First-principles data

With GGA-PBEsol, we obtain for Pt3Zn3Sn2 in Pmm2 (-1.6% uniaxial strain along [100]) a density of states within about 0.2 eV of the Fermi energy of 0.330 states/eV per atom, a total energy per atom referenced to zero strain of 0.686 meV atom⁻¹ and a uniaxial normal stress (compression negative) of -0.974 GPa.